Calculated properties

According to PET-OMat-S (machine-learned potential), PbCaVO₄ (lead calcium vanadium oxide) in No. 107 has a single-crystal elastic constant C44 of 28.25 GPa.